sodium fluorotitanate (space group P$\bar{3}$1m) by LDA (remark: doubtful) => direction-averaged hole mass m$_{h}$ (harmonic mean) 2.357 m_e
Fe$_{2}$CoPt$_{3}$ (space group P2/m) by SevenNet-0 (machine-learned potential) => bulk modulus K 179 GPa
AgAu$_{3}$Hg$_{4}$S$_{4}$ (space group P$\bar{1}$) by SOGGA (remark: doubtful: it includes the strain energy of another functional's geometry) => enthalpy of formation -0.06 eV atom⁻¹
L12 TiCo3 (space group Pm-3m), (311) surface, 6.4 Å film by EV93 (remark: doubtful) => work function 3.60 eV